Calculated properties

Within HSE06, KRhSe2 (P-3m1) is found to have a theoretical band-gap energy of 1.8 eV.
Within r²SCAN-L, Hf2PtAu (P2_1/m) is found to have a theoretical band-gap energy of 0.0 eV.
An isolated sheet of ZrSn3Se8 (P2/m) (1 layer) was studied in HSE06+D3, where its theoretical band-gap energy equals 0.9 eV.
HgMg3Te4 (Cm) was studied in HSE06, where its theoretical band-gap energy equals 1.5 eV.
the Ta3WMo (010) surface (C2/m) (6.8 Å film) was studied in PBEsol, where its theoretical band-gap energy equals 0.0 eV.
TmFe4Si2 (P4_2/mnm) was studied in HSE06, where its theoretical band-gap energy equals 0.0 eV.
Within HSE12s, the AuZn5 (010) surface (P2_1/m) (16.0 Å film) is found to have a theoretical band-gap energy of 0.0 eV.
MgZnHg4Se6 (Cm) was studied in HSE06, where its theoretical band-gap energy equals 0.8 eV.
An isolated sheet of Ge2STe (Pmc2_1) (4 layers) was studied in r²SCAN+rVV10, where its theoretical band-gap energy equals 0.5 eV.
the AuCrTe2 (11-20) surface (R-3m) (9.9 Å film) was studied in HSE06, where its theoretical band-gap energy equals 0.0 eV.
the Fr2NaAsBr6 (110) surface (Fm-3m) (11.7 Å film) was studied in HSE06, where its theoretical band-gap energy equals 3.1 eV.
Cu2Co2Al7 (C2/m) was studied in r²SCAN, where its theoretical band-gap energy equals 0.0 eV.
Within HSE06, the LiBaGaP2 (110) surface (C2/m) (7.6 Å film) is found to have a theoretical band-gap energy of 1.6 eV.
Within r²SCAN, the BaZnTiSe4 (101) surface (P4/nbm) (9.6 Å film) is found to have a theoretical band-gap energy of 1.7 eV.
the Sc3Ru2IrAl3 (10-10) surface (P-62m) (11.7 Å film) was studied in r²SCAN+SOC, where its theoretical band-gap energy equals 0.0 eV.
Within HSE06, the Sc2HfNiCu2Al3 (010) surface (Amm2) (12.0 Å film) is found to have a theoretical band-gap energy of 0.0 eV.
Within HSE06, the TiNb2 (100) surface (I4/mmm) (11.4 Å film) is found to have a theoretical band-gap energy of 0.0 eV.
The (100) surface of Hf2AlSi2 (Immm) (5.7 Å film) was studied in PBEsol, where its theoretical band-gap energy equals 0.0 eV.
the Y5ScCu4 (110) surface (P4/mmm) (4.8 Å film) was studied in HISS, where its theoretical band-gap energy equals 0.0 eV.
Pt5Pd (P4/mmm) was studied in GAM, where its theoretical band-gap energy equals 0.0 eV.
the Ca4InSb (101) surface (P4/mmm) (4.3 Å film) was studied in HSE06, where its theoretical band-gap energy equals 0.4 eV.
Within HSE06, the CoPt2 (001) surface (I4_1/amd) (5.7 Å film) is found to have a theoretical band-gap energy of 0.0 eV.
Within PBEsol, ZrMnGe (Pnma) is found to have a theoretical band-gap energy of 0.0 eV.
Experimentally, bulk AlSb (zincblende, F-43m) has a band gap of 1.58 eV (300 K). Within HSE06, a (010)-oriented surface of aluminium antimonide (AlSb) (Cm) (6.4 Å film) is found to have a theoretical band-gap energy of 0.0 eV.